Calculated properties

Calculations on thermal ALD of NiSi on Ni/Si-terminated NiSi(010) (axes b < a < c) from Ni(CO)4, then SiH3Cl (doses: 10 Pa for 2 s then 100 Pa for 10 s, with 5 s purges) with a mean-field microkinetic model on r2SCAN+rVV10//rev-vdW-DF2 (worse than guessing on published processes) (remark: this model missed its lab check; growth from the precursor alone may be false; the model has no sink for the precursor's carbon, so any that stays limits growth; saturation is unsure, as dense layers rebuild the surface; unlimited, CVD-like growth from an endless supply of gas, off the film's composition, with solid C favoured; not yet steady) yield a net Ni GPC at 300 °C of 510 atoms/nm² and a net Si GPC at 300 °C of 1000 atoms/nm².